Simulation summary

| formula | symmetry | method | result |
|---|---|---|---|
| InS | P4_2/m | HSE06 | formation energy with respect to competing phases 41 meV per atom |
| SrZn | P6_3/mmc | r2SCAN | formation energy with respect to competing phases 22 meV per atom; Fermi-level density of states 0.50 per eV per atom |
| K4BaBi2 | R3m | r2SCAN | formation energy with respect to competing phases 31 meV per atom |
| TiTaRu2 | R-3m | r2SCAN | formation energy with respect to competing phases 38 meV per atom; Fermi-level density of states 0.83 per eV per atom |
| Cs2Cd6As5 | R-3m | r2SCAN | formation energy with respect to competing phases 45 meV per atom; Fermi-level density of states 0.34 per eV per atom |
| Li4WO5 | Cm | r2SCAN+U | formation energy with respect to competing phases 13 meV per atom |
| Cs4ZnGe3Cl12 | R3m | r2SCAN+rVV10 | formation energy with respect to competing phases 18 meV per atom |
| CdCl | C2/m | r2SCAN+rVV10 | formation energy with respect to competing phases 65 meV per atom |
| Tc3C | R-3m | r2SCAN | formation energy with respect to competing phases 139 meV per atom; Fermi-level density of states 0.79 per eV per atom |
| KYTe2 | R-3m | r2SCAN+rVV10 | formation energy with respect to competing phases -161 meV per atom |
| ZnAl2As4 | P2_1 | r2SCAN | formation energy with respect to competing phases 35 meV per atom |
| Tc5ZnGa3Si6 | P1 | r2SCAN | formation energy with respect to competing phases 21 meV per atom |
| CaICl | P213 | r2SCAN | formation energy with respect to competing phases 34 meV per atom |
| Sr3Hg6Cd5Te2 | R-3m | r2SCAN+rVV10 | formation energy with respect to competing phases 43 meV per atom; E_coh 1.97 eV atom⁻¹ |
| Li2YIn | Fm-3m | r2SCAN | formation energy with respect to competing phases -30 meV per atom; Fermi-level density of states 0.22 per eV per atom |
| Zn(NH3)CN2 | P2_12_12_1 | r2SCAN+rVV10 | formation energy with respect to competing phases 8 meV per atom |
| Zr2Se3S | R-3m | r2SCAN | formation energy with respect to competing phases 10 meV per atom |
| W(PO4)N | Cmc2_1 | r2SCAN | formation energy with respect to competing phases -14 meV per atom |
| CrSeCl | Pmma | r2SCAN+rVV10 | formation energy with respect to competing phases 52 meV per atom |
| Cd3Se2Br2 | Pmc2_1 | r2SCAN+D4 | formation energy with respect to competing phases 36 meV per atom |
| Tl2GeI4 | P2_12_12 | r2SCAN+rVV10 | formation energy with respect to competing phases 33 meV per atom |
| MgHf2OsIr2 | P4/mmm | r2SCAN | formation energy with respect to competing phases 23 meV per atom; Fermi-level density of states 0.16 per eV per atom |
| Sr3MgGe2O8 | C2/c | r2SCAN | formation energy with respect to competing phases 1 meV per atom |
| ZrNbAs | I4/mmm | r2SCAN+rVV10 | formation energy with respect to competing phases 38 meV per atom; Fermi-level density of states 0.49 per eV per atom |